## Pb2Br3F in C2/m, monoclinic
HSE results
calculated Eg^dir: 3.34 eV
calculated band gap including spin-orbit coupling: 3.00 eV
calculated Eg^dir (with SOC): 3.00 eV

## Fr2CdFe(CN)6 in Fm-3m, cubic
r²SCAN results
heat of formation: -0.18 eV atom⁻¹

## Pt9InSb2 in P4/mmm, tetragonal
r²SCAN results
absolute value of eQV_zz/h at the antimony nucleus: 12.6 MHz
highest Sb NQR frequency: 3.79 MHz

## CoF2 in Pbcn
r2SCAN+U results
compression modulus: 107 GPa
measured: CoF2 (rutile, P42/mnm): bulk modulus = 110.41 GPa (298 K, adiabatic, Hill average from single-crystal elastic constants, ultrasonic pulse)

## Sc3FeRu4 in P4/mmm, tetragonal
r²SCAN results
average volume per atom: 15.5 Å³/atom

## TiNbRhAu in P4mm, tetragonal
r²SCAN results
electron occupation of the 3d subshell per titanium atom: 2.9
normalized first moment of the occupied Ti 3d projected density of states about EF: -1.96 eV
electron occupation of the 4d subshell per niobium atom: 4.2
normalized first moment of the occupied Nb 4d projected density of states about EF: -2.29 eV
electron occupation of the 4d subshell per rhodium atom: 8.2
normalized first moment of the occupied Rh 4d projected density of states about EF: -3.22 eV

## Mn2Co3Al in Cmmm, orthorhombic
r²SCAN results
stiffness matrix element C11: 385 GPa
stiffness matrix element C12: 53.1 GPa
stiffness matrix element C13: 147 GPa
stiffness matrix element C22: 387 GPa
stiffness matrix element C23: 144 GPa
stiffness matrix element C33: 308 GPa

## Pt8ZnAl2 in C2/m, monoclinic
r²SCAN results
CIELAB lightness L*: 83
redness (a*): 0.00
b* value: 4
chroma (C*ab): 4

## GeNb(PO4)3 in R3c, rhombohedral
HSE results
calculated Eg^dir: 4.77 eV
calculated band gap including spin-orbit coupling: 4.75 eV

## ReP3 in Pnma, orthorhombic
r²SCAN results
EFG Vzz (Re): 38.1 ×10²¹ V/m²
rhenium electric field gradient (EFG) asymmetry parameter: 0.40
absolute value of eQV_zz/h at the rhenium nucleus: 1786 MHz
highest Re NQR frequency: 520 MHz

## Au8In2Sb in C2/m, monoclinic
r²SCAN results
unscreened Drude plasma energy: 5.00 eV
minimum unscreened ħω_p over polarizations: 4.82 eV
plasmonic quality factor −ε1/ε2 at 633 nm: 0.78
fraction of incident sunlight absorbed by an opaque specimen: 27 %
T_lum (film thickness 10 nm): 21 %
width of the energy range where the principal components of Re ε differ in sign: 0.00 eV

## PdSiSe3 in C2/m, monoclinic
r2SCAN+rVV10 results
n-type DOS effective mass: 0.78 m₀
Nc at 300 K: 1.7e+19 cm^-3
energy separation between the two lowest conduction bands: 0.28 eV
hole effective mass mp*: 1.3 m₀
effective hole mass for density of states calculations: 1.9 m₀
effective density of states for holes at T = 300 K: 6.5e+19 cm^-3

## Sr4PdAu in C2/c, monoclinic
r2SCAN+rVV10 results
plasma energy ħω_p: 2.82 eV
square root of the mean-square Fermi velocity: 4.19 ×10⁵ m/s
ρ·λ: 28.0 ×10⁻¹⁶ Ω m²
plasma frequency along the direction where it is lowest: 2.23 eV
maximum plasma frequency: 3.16 eV
product of bulk resistivity and mean free path (ρ0λ) along the optimal axis: 23.6 ×10⁻¹⁶ Ω m²

## ordered YSn0.5Ge0.5 in P21/m, monoclinic
r²SCAN results
electron occupation of the 4d subshell per yttrium atom: 2.1
normalized first moment of the occupied Y 4d projected density of states about EF: -2.02 eV
electron occupation of the 5s subshell per tin atom: 1.3
normalized first moment of the occupied Sn 5s projected density of states about EF: -7.73 eV
electron occupation of the 5p subshell per tin atom: 2.9
normalized first moment of the occupied Sn 5p projected density of states about EF: -2.60 eV

## LaNiIrGe2 in P4/nmm, tetragonal
r²SCAN results
small-sphere absorption in water over the 400–700 nm range: 15 μm²/μm³
small-sphere absorption in water over the 700–1350 nm range: 6.7 μm²/μm³

## CaNiCu2 in R3m, rhombohedral
r²SCAN results
electron occupation of the 3d subshell per nickel atom: 9.1
normalized first moment of the occupied Ni 3d projected density of states about EF: -1.49 eV
electron occupation of the 3d subshell per copper atom: 9.8
normalized first moment of the occupied Cu 3d projected density of states about EF: -3.14 eV

## RaCoTeO6 in C2, monoclinic
r2SCAN with spin–orbit coupling results
μ_orb of Co (spins ∥ [1 0 −0.83]): 0.017 μB
orbital magnetic moment of cobalt with spins along the b axis: 0.031 μB

## RbCeGaS4 in P21/m
r2SCAN+rVV10 results
mean Rb Bader volume: 28.0 Å3
mean Ce Bader volume: 18.7 Å3
mean Ga Bader volume: 11.6 Å3
mean S Bader volume: 30.4 Å3

## Ca2Pt3Ge5 in Cmc21, orthorhombic
r²SCAN results
nearest-neighbour bond length d(Pt–Ge): 2.47 angstrom
nearest-neighbour bond length d(Ca–Pt): 2.85 angstrom
nearest-neighbour bond length d(Ca–Ge): 2.94 angstrom

## Tl2InSe3 in C2/c, monoclinic
r2SCAN+rVV10 results
heat of formation: -0.50 eV atom⁻¹

## KBrF4 in I4/mcm, tetragonal
r²SCAN results
stiffness matrix element C11: 30.1 GPa
stiffness matrix element C12: 21.4 GPa
stiffness matrix element C13: 20.1 GPa
stiffness matrix element C33: 37.9 GPa
stiffness matrix element C44: 11.0 GPa
stiffness matrix element C66: 12.8 GPa

## LaMg2AgAu4 in R-3m, rhombohedral
r²SCAN results
D(EF) with spin-orbit interaction: 0.38 per eV per atom

## Sc2RuInC in P4/mmm
r²SCAN results
CIELAB lightness L*: 74
redness (a*): 6
b* value: 0.00
chroma (C*ab): 6

## Tl5BrF4 in C2/m, monoclinic
r2SCAN+rVV10 results
average volume per atom: 23.2 Å³/atom